{"formula": "product complex of the vapor-phase ligand redistribution TiBr₄ + AlH₃ → TiHBr₃ + AlH₂Br", "case": "singlet", "xc": "ωB97M-V//ωB97X-D3(BJ)", "remark": "not checked against measurements", "enthalpy minus the summed enthalpies of the isolated reactants, all at 298 K [kJ/mol]": -97.4}
{"formula": "amorphous Al₂O₃ with 7.2 OH per 100 Å² of surface", "case": "MoCl5 adsorbed on a full inhibitor layer of acetylacetone (enol) (bound by Hacac + OH* → C5H7O2* + H2O; 3.6 per nm²), less one molecule per cell,, 1.11 nm² cell", "xc": "transition-state theory on rev-vdW-DF2//r²SCAN+rVV10", "remark": "not checked against measurements; a better pose may have been missed; one patch of a glass that a learned potential made; the adsorbed precursor has a lower state, perhaps behind a barrier; the slab has a lower form; with estimated vibrations", "Arrhenius activation energy of molecular desorption at 400 °C [eV]": 0.48, "decadic logarithm of the molecular desorption rate constant in s⁻¹ at 250 °C": 11.9, "decadic logarithm of the molecular desorption rate constant in s⁻¹ at 400 °C": 13.0}
{"formula": "neutral Te atom interacting with a neutral Ta atom in vacuum", "case": "lowest electronic state found, spin-unrestricted", "xc": "scalar-relativistic r²SCAN", "remark": "spin-contaminated, so the true ground state's may differ", "number of excess majority-spin electrons at a distance of 0.4 Å": 1, "number of excess majority-spin electrons at a distance of 0.45 Å": 1, "number of excess majority-spin electrons at a distance of 1.8 Å": 1, "number of excess majority-spin electrons at a distance of 2 Å": 1, "number of excess majority-spin electrons at a distance of 2.2 Å": 1}
{"formula": "gaseous SiHFClBr⁻", "case": "doublet, anion of: bromochlorofluorosilane", "xc": "ωB97X-D3(BJ)", "zero-point energy correction [eV]": 0.351, "harmonic frequency of the softest vibrational mode [1/cm]": 118, "ω_max (harmonic) [1/cm]": 2158}
{"formula": "amorphous In-Ga oxide (In:Ga = 3:1)", "case": "O atom (bonded to 2 In and 1 Ga at 1.80 to 2.10 Å), defect-free, quenched sample 2", "xc": "LAK on r²SCAN geometries", "remark": "such values missed their lab check; a learned potential made the glass", "NQCC C_Q for ¹⁷O [MHz]": 4.59}
{"formula": "Sb on Sn's site in free-standing monolayer SnO", "xc": "rev-vdW-DF2", "remark": "a lower bound, as the guest's own compounds aren't counted; not checked against measurements", "formation energy of the neutral defect (Sn-rich, Sb from solid Sb) [eV]": 1.80, "formation energy of the neutral defect (O-rich, Sb from solid Sb) [eV]": -0.82}
{"formula": "gas-phase diatomic SiS dissociating to Si + S", "xc": "PBE0-D3(BJ)//ωB97X-D3(BJ)", "remark": "not checked against measurements", "bond cleavage energy at 0 K [eV]": 6.16}
{"formula": "one Al atom on free-standing pristine monolayer 1H-WSe2, at 4% biaxial tension", "xc": "rev-vdW-DF2 on r²SCAN+rVV10 geometries", "remark": "not checked against measurements", "penetration barrier through the sheet from the landing site [eV]": 1.70, "penetration barrier through the sheet from the most stable site [eV]": 1.40}
{"formula": "m-HfO₂", "case": "V(Hf), in its lowest form at each charge", "xc": "DFT-HSE06", "remark": "a doubtful state; an unsure charge correction; not checked against measurements", "defect relaxation volume in charge state -4 at EF = E_VBM [Å3]": 9.7, "defect relaxation volume in charge state -4 at EF = E_CBM [Å3]": 9.4}
{"formula": "gas-phase reaction Ru(dmbd)(CO)3 → Ru(CO)3 + dmbd", "case": "dmbd: 2,3-dimethylbutadiene", "xc": "r²SCAN+rVV10//PBE0-D3(BJ)", "remark": "not checked against measurements", "molar reaction enthalpy at 298 K [kJ/mol]": 286.6}
{"formula": "α-cristobalite SiO₂(101) with 4.9 Q³ silanols per nm²", "case": "ordered monolayer of the silanetriol C12H12O3Si (O-H* + R-Si(OH)3 → O-Si(OH)2R* + H2O, R = biphenyl-4-yl), 4.9 molecules per nm², 2 per cell", "xc": "rev-vdW-DF2", "remark": "this kind of calculation missed its lab check; the silanes aren't cross-linked; includes a rearrangement of the surface", "film thickness from the topmost atom of the uncoated substrate to the topmost atom of the monolayer, ignoring hydrogen [angstrom]": 10.1}
{"formula": "am-Ga₂O₃", "case": "O atom (bonded to 3 Ga at 1.86 to 1.91 Å) (the higher in coupling of 2 such), defect-free, quenched sample 2", "xc": "r²SCAN with semicore states", "remark": "such values missed their lab check; a learned potential made the glass", "NQCC C_Q for ¹⁷O [MHz]": 6.03}
{"formula": "HfO₂ (polar orthorhombic, Pca2_1) co-doped with Gd on 6.25% and Ce on 3.12% of cation sites, with charge-compensating vacancies on 1.56% of the O sublattice", "case": "stress-free, one quasi-random Hf29Gd2CeO63 cell", "xc": "r²SCAN+rVV10", "mean Bader charge on Gd atoms [e]": 2.21, "mean Bader charge on Hf atoms [e]": 2.73, "mean Bader charge on Ce atoms [e]": 2.37, "mean Bader charge on O atoms [e]": -1.36}
{"formula": "vacancy-compensated Sc-doped Pca2₁ Hf₀.₅Zr₀.₅O₂, Sc on 6.25% of cation sites and vacancies on 1.56% of O sites", "case": "(001) film at -2% biaxial strain, one quasi-random Hf15Zr15Sc2O63 cell, single domain, axis 1 the long one and 3 along the polarization as counted from fluorite", "xc": "DFT-PBEsol", "remark": "not checked against measurements; functionals disagree widely", "d33,eff of a clamped film along the film normal [pm/V]": -1.58}
{"formula": "one Xe atom on free-standing graphene with a ten-atom hole (two fused rings) whose 8 rim atoms each carry one H", "xc": "transition-state theory on r²SCAN+rVV10", "remark": "not checked against measurements; rough, by a factor of ten or more; no tunnelling", "log10(rate/s⁻¹) for single-pore barrier crossing from the gas (p = 1 bar, T = 25 °C)": -6.6, "log10 A (through-sheet barrier-crossing prefactor A in s⁻¹ per opening, from gas at 1 bar, 25 °C)": 5.8, "log10(rate/s⁻¹) for single-pore barrier crossing from the gas (p = 1 bar, T = 400 °C)": 0.5, "log10 A (through-sheet barrier-crossing prefactor A in s⁻¹ per opening, from gas at 1 bar, 400 °C)": 5.9}
{"formula": "TiSi₂(001) (Strukturbericht C54, clean surface)", "case": "C atom (in CH3; bonded to 3 H, and to Si and Ti of the surface) of reacted GaMe3 (split into C2H6Ga (on Si and Ti) and CH3 (on Si and Ti)), coverage 0.64 per nm²", "xc": "PBEsol ΔSCF on r²SCAN+rVV10 geometries", "remark": "not checked against measurements; the thin slab distorts; the surface is metastable, as it has a lower form; other products may be lower", "C 1s XPS chemical shift vs. gas-phase Ga(CH3)3 (C bonded to 3 H and Ga) after adding the surface's pre-adsorption work function [eV]": -1.39}
{"formula": "reaction Ti(CH3CH(CH2)CH3)(CH3)Cl2* → Ti(CH3C(CH2)CH3)(CH3)Cl2* + H* on Al-terminated γ-TiAl(110)", "xc": "optB88-vdW//rev-vdW-DF2", "remark": "this method puts whole depositions too far uphill", "surface reaction energy ΔE, each adsorbate in its own cell [eV]": 0.16}
{"formula": "reaction of [Zr(OH)₄(H₂O)₂] with C₆H₈O₇ in water to give [Zr(C₆H₅O₇)(OH)(H₂O)₄] and H₂O", "case": "ligand, in any protonation state: citrate", "xc": "ωB97M-V/SMD//B3LYP-D4 with 12 explicit outer waters", "remark": "not checked against measurements, and ωB97M-V/SMD's mean absolute error on binding constants is 1.8 log units", "decimal logarithm of the equilibrium constant K at 25 °C": 12.6, "ΔrG⦵(25 °C) [kJ/mol]": -72.0}
{"formula": "the gas-phase ion-pair formation e⁻ + PtMe2(cod) → PtMe(cod)⁺ + CH3⁻ + e⁻", "case": "cod: 1,5-cyclooctadiene", "xc": "r²SCAN-D4//ωB97X-D3(BJ)", "remark": "not checked against measurements", "thermodynamic threshold (T = 0 K) [eV]": 8.92}
{"formula": "HNMe2 adsorbed on a free monolayer of WS2", "case": "coverage 0.72 per nm², intact", "xc": "RPBE-D3//r²SCAN+rVV10", "remark": "not checked against measurements", "ΔE_ads (negative means binding) [eV]": -0.39}
{"formula": "Ir", "sg": "Fm-3m", "case": "A step (close-packed, with a square microfacet) on the (111) surface, unreconstructed, one layer high, from the vicinal (112) surface with terraces 6.3 Å wide", "xc": "LDA on rescaled PBEsol geometries", "remark": "the same calculation in r2SCAN+rVV10 missed its lab check", "ledge formation energy per edge repeat unit [meV]": 760, "step formation energy β per unit length [meV/Å]": 280.9}
{"formula": "Cu(111) (clean surface)", "case": "reaction [C4H9S]* + Hf(NO3)4 → NO3* + [C4H9S]Hf(NO3)3 at a full inhibitor layer of butanethiol (bound by BuSH → C4H9S* + ½ H2; 6.1 per nm²), 1.48 nm² cell, gas at 10 Pa", "xc": "transition-state theory on rev-vdW-DF2//r²SCAN+rVV10", "remark": "not checked against measurements; a surface atom is drawn up, over an unknown barrier; an inhibitor lifts off the surface, over an unknown barrier; from a constrained structure, not a true saddle; includes a rearrangement of the surface; the final products' energy is unknown; the top may be a constrained point on the way into the layer; with estimated vibrations", "log10 of the net turnover frequency in s⁻¹ at 150 °C, neglecting competing reactions": -28.0, "log10 of the net turnover frequency in s⁻¹ at 250 °C, neglecting competing reactions": -22.8, "log10 of the net turnover frequency in s⁻¹ at 350 °C, neglecting competing reactions": -19.3}
{"formula": "Pd", "sg": "Fm-3m", "case": "twin lamella three spacings thick on (111), both faces together", "xc": "DFT-r2SCAN", "remark": "not checked against measurements", "planar fault energy [mJ/m²]": 156, "unrelaxed fault energy [mJ/m²]": 159}
{"formula": "aqueous Ge-Si oxidation by CH3CO3H (SiGe cluster model: Ge(SiH₃)₂(OH)-SiH₃)", "case": "3 further explicit waters, etchant at 1 mol/L, multistep oxidation", "xc": "LC-ωPBE-D3(BJ)/SMD//B3LYP-D4", "remark": "this method missed its lab check; the change with temperature is unreliable; the vibrations don't confirm a saddle; ωB97M-V's barriers for Ge and SiGe are far above those from measured etch rates", "log10 of the pseudo-first-order Eyring rate constant per bond in s⁻¹ at 80 °C and 1 mol/L etchant": -1.8}
{"formula": "polar orthorhombic (Pca21) Hf0.5Zr0.5O2 with Gd on 6.25% of the cation sites, Sc on 6.25% of the cation sites and compensating vacancies on 3.12% of the O sites", "case": "stress-free, one quasi-random Hf14Zr14Gd2Sc2O62 cell, uniform polarization reversal with the polar and spacer layers swapping roles", "xc": "r²SCAN+rVV10", "remark": "the polar phase is strongly distorted", "mean anion displacement relative to the cations [angstrom]": 0.368, "effective charge per anion over the polarization reversal path [e]": -2.00}
{"formula": "a-InGaZnO₄ at a low density of 5.24 g/cm³", "case": "In atom (neighbours O at 2.06, 2.12, 2.12, 2.13 and 2.21 Å; H at 2.14 Å; nearest metal Zn at 3.03 Å; 2.14 Å from the defect) at an O vacancy holding two H (charge +1; as two H on metals; the missing O was bonded to 2 In and 2 Zn; nearest metals In at 2.0 Å, In at 2.2 Å, Zn at 2.2 Å, Zn at 2.3 Å and Ga at 3.4 Å)", "xc": "LAK on r²SCAN geometries", "remark": "a learned potential made the glass; this form is never the stable one in HSE06", "s-orbital spin population in the atom's PAW sphere [electrons]": -0.002, "np↑ − np↓ within the atomic PAW sphere [electrons]": -0.003, "d contribution to the atomic spin moment inside the PAW sphere [electrons]": 0.000}
{"formula": "perovskite compound BaTiO₃", "case": "(111) film at +2% biaxial strain, space group Cm, pseudocubic axes a ≤ b ≤ c", "xc": "DFT-PBEsol", "remark": "not checked against measurements", "site-averaged Ti polar displacement δa [angstrom]": 0.131, "b component of the average Ti polar displacement [angstrom]": 0.134, "average Ti polar off-centering along c [angstrom]": 0.134}
{"formula": "4H-SiC", "sg": "P63mc", "case": "As on Si's site next to a vacancy of C, in its lowest form at each charge", "xc": "DFT-HSE06", "remark": "it may have changed its form; not checked against measurements", "formation enthalpy change of the defect in charge state -1 with +2% equibiaxial strain in the (001) plane, Fermi energy at the valence-band edge [meV]": -460}
{"formula": "single Mo adatom on Mo(110) under 3% biaxial compressive strain", "xc": "transition-state theory on RPBE with r²SCAN+rVV10's prefactor", "remark": "not checked against measurements", "k_hop per path along the easiest direction (T = 25 °C) [s⁻¹]": 710, "k_hop per path along the easiest direction (T = 100 °C) [s⁻¹]": 57000, "k_hop per path along the easiest direction (T = 250 °C) [s⁻¹]": 8.5e+06, "k_hop per path along the easiest direction (T = 400 °C) [s⁻¹]": 1.4e+08}
{"formula": "Hf(CH₃NCH₂)(N(CH₃)₂) on the Hf/N-terminated HfN(100) surface", "xc": "optB88-vdW//rev-vdW-DF2", "remark": "the same calculation in rev-vdW-DF2 missed its lab check; the program warned about an electronic state", "formation energy referenced to solid Hf and gas-phase CH₄, NH₃ and H₂ [eV]": 1.35}
{"formula": "gaseous MnO⁻", "case": "quintet, anion of: manganese monoxide", "xc": "ωB97X-D3(BJ)", "interatomic distance d(Mn-O) [angstrom]": 1.664}
{"formula": "intermediate of the gas-phase ligand exchange Rh(Me-amd)(CO)2 + BH3 → RhH(CO)2 + BH2N(C(CH3)(NCH3))(CH3)", "case": "singlet, with both the old and the new bonds; Me-amd: N,N'-dimethylacetamidinate", "xc": "ωB97X-D3(BJ)", "B–N distance (bond formed in the reaction) [angstrom]": 1.52, "Mayer bond index of the B-N bond that the reaction creates": 0.94}